{"compound": "Hf3O", "space_group": "P6322", "system": "F substituting for O, 1 in 6", "method": "DFT (r2SCAN)", "substitution energy [eV]": 2.13}
{"compound": "ZnGaNO", "space_group": "Pca21", "system": "As substituting for N, 1 in 8", "method": "r²SCAN+rVV10", "substitution energy [eV]": 2.50}